Simulation summary

* CH3CH(CH3)CH3 adsorbed on Al-terminated γ-TiAl(110) precovered with 4.4 Al(CH3) per nm², periodic surface cell of 1.37 square nanometres: rev-vdW-DF2 C-C bond length within the adsorbate 1.53 Å
* CH3N(CH2)CH2CH2N(CH3)CH3_ad on the CoAl(110) facet terminated by both Al and Co and already bearing I adatoms at an areal density of 2.2 nm⁻², periodic surface cell of 0.91 square nanometres: rev-vdW-DF2 C-C bond length within the adsorbate 1.53 Å